First-principles data

At the LDA level, the Cd₂OS(110) surface (I4̄2d, tetragonal) (3.9 Å thick film) shows a surface energy per unit area of 0.61 J/m2.

At the HSE06 level, the neutral Al(Sc) defect in Sc₂Ga₂Al (P4/mbm, tetragonal) (cell size N_atoms = 30) shows a density of states within about 0.4 eV of the Fermi energy of 0.370 states/eV per atom.

At the N12-SX level, the Ba₂SbSnP(100) surface (P2₁/m, monoclinic) (22.1 Å thick film) shows a calculated band gap Eg of 0.51 eV.

According to HSE06, the Se(Br) defect in KHBr₂ (I4/mcm, tetragonal) (site fraction 1/16) has a unit-cell edge length a of 7.415 Å, a unit-cell parameter c of 8.538 Å, a d_avg (doped site to nearest atom) of 1.500 Å and a relative change in mean atomic volume of 1.544 %.

At the r2SCAN level, the S(N) defect in Zr₄RuN₂ (Cmcm, orthorhombic) (site fraction 1/8) shows an energy of substitution of 0.88 eV.

At the r2SCAN level, the Fe(Al) defect (site 2 of 2) in D022 NbAl₃ (I4/mmm, tetragonal) (site fraction 1/27) shows an energy of substitution of 1.28 eV.

At the LDA level, the (10-10) surface of SrLaIn (P63/mmc) (9.7 Å film) (remark: doubtful: it includes the strain energy of another functional's geometry) shows a surface energy per unit area of 1.09 J/m2.

According to PBEsol, Pd substituting for Co in TiCo (Pm-3m) (1 in 16) (remark: doubtful) has a total spin moment per cell of 10.43 Bohr magnetons.

According to r2SCAN, NiPt (P2/m, monoclinic) has a magnetization M of 0.59 Bohr magnetons per atom. Measurements on NiPt (disordered, Fm-3m) find a saturation moment per atom of 0.25 μB (disordered, vibrating sample magnetometer).

According to PET-OMat-S (machine-learned potential), the neutral V(Al) defect in Zr₅AlC₂ (P6̄m2, hexagonal) (vs. pure elements, 32 atoms/cell) has a formation enthalpy of 2.26 eV.

According to HSE06, In₃S₄ (Cmmm, orthorhombic) has a density of states within about 0.4 eV of the Fermi energy of 0.118 states/eV per atom.

According to r²SCAN+D3(BJ), the Ag(Hg) defect in HgO (C2/c, monoclinic) (site fraction 1/18) has a total spin moment per cell of 1 Bohr magnetons and a largest local magnetic moment (spin contribution) of 0.399 Bohr magnetons.